First-principles data

FeZnSSe [Cm, no. 8]
functional: PBE
⟨d⟩ from the Fe site to its 4 NNs: 2.369 angstrom